CoCl2 (10-14) surface, reaction Co* + 2 Cl* + 2 HI(g) → Co vacancy + CoI2(g) + 2 HCl(g) at a top Co atom (originally bonded to 5 Cl), cell area 1.49 nm²; r2SCAN+rVV10 (remark: this method missed its lab check on which materials etch); overall reaction energy, normalised to the number of atoms removed: 2.46 eV
non-crystalline In–Ga–Zn oxide with [In]:[Ga]:[Zn] = 5:1:3, O atom (bonded to 1 In, 1 Ga and 1 Zn; 3.23 Å from the defect) at interstitial H (charge +1; as a hydroxyl; nearest metals Ga at 2.4 Å, Zn at 2.5 Å, Zn at 2.6 Å, Zn at 3.1 Å and Ga at 3.2 Å); r²SCAN (remark: such values missed their lab check; a learned potential made the glass; includes a lasting rearrangement of the glass); ¹⁷O quadrupole coupling constant (C_Q): 5.51 MHz; electric-field-gradient (EFG) asymmetry η: 0.10
ordered Hf0.5Zr0.5O2 in P-1, triclinic, Si_Hf, ordered alloy; DD-RSH-CAM; shortest Si–O separation, defect charge +4: 1.67 Å; Δr(Si) from the lattice site, q = +4: 0.60 Å; shortest Si–O separation, defect charge +2: 1.63 Å; Δr(Si) from the lattice site, q = +2: 0.65 Å; shortest Si–O separation, defect charge 0: 1.63 Å; Δr(Si) from the lattice site, q = 0: 0.57 Å
monoclinic (P21/c) HfO2 with Ti on 12.5% of the cation sites, stress-free, one quasi-random Hf28Ti4O64 cell; r²SCAN; average low-frequency dielectric constant at constant strain: 20.1; smallest eigenvalue of the static ε_r tensor at zero strain change: 15.7; intermediate principal static dielectric constant (strain-clamped): 21.2; largest principal static dielectric constant at fixed strain: 23.5